Crystal	Symmetry	Case	Theory	Remark	Result
TiSi2C3	P3m1	-	GGA-PBE	-	volume 11.1 Å³ per atom
W3Mo5N8	P-3m1	-3% biaxial strain in the (0001) plane	r²SCAN	-	lattice constant a 2.765 Å; lattice constant c 23.34 Å; density 12.29 g/cm³; mean distance to the nearest neighbour 2.137 Å; shortest distance from W to its first shell of neighbours 2.107 Å; longest distance from W to its first shell of neighbours 2.199 Å
HfTi3	P-6m2	-	GGA-PBE	-	density of states within about 0.2 eV of the Fermi level 1.021 states/eV per atom; mean Fermi velocity 2.532 10⁵ m/s
TiTa2NbAl12	Pmmm	+2.25% shear strain between [010] and [001]	GGA-PBE	-	density of states within about 0.4 eV of the Fermi level 0.248 states/eV per atom; energy relative to the unstrained cell 2.595 meV/atom; shear stress 2.312 GPa
BaSrTi2O6	Fm-3m	-1.5% uniaxial strain along [111]	CHGNet 0.3.0 (machine-learned potential)	-	volume 12.6 Å³ per atom
ReO3-type tungsten trioxide	-	-	PET-OMat-S (machine-learned potential)	-	lowest optical phonon at the zone centre (negative if imaginary) 87.13 cm⁻¹
InAlO3	R3c	-	GGA-PBE	-	electron effective mass 0.27 electron masses
Cd3Hg3S5Te	P3m1	-	PET-OMat-S (machine-learned potential)	without LO-TO splitting	highest zone-center phonon 271 cm⁻¹